Simulation summary

At the optB86b-vdW on r2SCAN geometries level, Ti diffusing by the vacancy mechanism in cubic W (Im-3m) (W-site substitutional–vacancy pair, vacancy also on the W site) (remark: the same calculation in r2SCAN missed its lab check on differences between solutes) shows an activation energy of diffusion with equilibrium vacancies of 5.17 eV and an activation energy of diffusion at a fixed vacancy concentration of 1.89 eV.

At the ωB97M-V//ωB97X-D3(BJ) level, the gas-phase DI process e⁻ + RhH(CO)4 → 2e⁻ + RhH(CO)3⁺ + CO (remark: not checked against measurements; far from the other functionals) shows a thermochemical threshold energy at 0 K of 8.85 eV.